{"compound": "Ca3Mn2Cu2As4", "space_group": "P-3m1, trigonal", "method": "r2SCAN shifted to the HSE06 gap", "ordinary-ray index of refraction at a wavelength of 589 nm": 4.02, "refractive index at 589 nm for light polarized along c": 3.98}
{"compound": "BaBiS2F", "space_group": "P4/nmm, tetragonal", "method": "r2SCAN+rVV10", "average atomic basin volume of barium from Bader analysis [Å^3]": 23.6, "average atomic basin volume of bismuth from Bader analysis [Å^3]": 24.0, "average atomic basin volume of sulfur from Bader analysis [Å^3]": 30.3, "average atomic basin volume of fluorine from Bader analysis [Å^3]": 14.0}
{"compound": "Ba2GeSe4", "space_group": "Ama2", "method": "r2SCAN+rVV10", "electron band mass [m_0]": 0.53}
{"compound": "NaNpO2(CO3)", "space_group": "Pmn21, orthorhombic", "method": "r²SCAN", "size of the spin moment per neptunium atom with spin-orbit interaction included [μB]": 1.49, "spin contribution to the total magnetic moment with SOC [μB per formula unit]": 1.93}